- amorphous HfO2 surface with an OH density of 6.7 nm⁻², (cyclopentadienyl)tris(dimethylamido)hafnium adsorbed on a full inhibitor layer of 1-hexyne (bound by BuCCH + OH* → C6H9* + H2O; 5.0 per nm²), 1.19 nm² slab cell, gas phase at 10 Pa: transition-state theory on HSE06-D3(BJ)//r2SCAN+rVV10 (remark: not checked against measurements; one patch of a glass that a learned potential made; with estimated vibrations) log10 of the equilibrium fractional coverage by the intact molecule at 250 °C, ignoring reactions -8.2
- clean (100) surface of TiN, trihydrido(trimethylamine)aluminium adsorbed on a full inhibitor layer of aniline (bound by aniline → C6H6N* + ½ H2; 4.5 per nm²), 1.78 nm² slab cell, gas phase at 10 Pa: transition-state theory on rev-vdW-DF2//r2SCAN+rVV10 (remark: not checked against measurements; its electronic state is in doubt; with estimated vibrations) log10 of the equilibrium fractional coverage by the intact molecule at 250 °C, ignoring reactions -10.2
- amorphous SiO2 surface with an OH density of 4.1 nm⁻², bis(ethylcyclopentadienyl)ruthenium adsorbed on a full inhibitor layer of (dimethylamino)dimethyl(3,3,3-trifluoropropyl)silane (bound by SiMe2(C2H4CF3)(NMe2) + H* → SiC5H10F3* + C2H7N; 2.1 per nm²), 1.45 nm² of surface per supercell: r2SCAN+rVV10 (remark: one patch of a glass that a learned potential made; the slab has a lower form) minimum H(molecule)–F(inhibitor) distance 2.42 angstrom, height of the precursor's Ru relative to the undisturbed layer's topmost non-H atom -0.6 angstrom, Q_Bader(adsorbate) 0.04 e
- clean (110) facet of W, reaction [C6H5N]H* + Ta(NtBu)(NMe2)3 → [C6H5N]Ta(NtBu)(NMe2)2* + HNMe2 (Ta(NtBu)(NMe2)3 = (tert-butylimido)tris(dimethylamido)tantalum) at a full inhibitor layer of aniline (bound by aniline → C6H6N* + ½ H2; 2.7 per nm²), 1.48 nm² of surface per supercell: r2SCAN+rVV10 TS H···N distance, shorter reacting contact 1.03 angstrom, longer reacting H-N distance at the transition state 2.18 angstrom, TS Ta···N distance, shorter reacting contact 2.25 angstrom, longer reacting Ta-N distance at the transition state 3.26 angstrom